DFT results

formula, case, method, r(H–I) for the bond made in the reaction [Å], Mayer bond order (MBO) of the H–I bond created during the reaction
encounter complex in the gas-phase protolytic reaction of Ti(CH3O)I3 with CH3OH yielding Ti(CH3O)2I2 and HI, singlet spin state, ωB97X-D3(BJ), 2.72, 0.04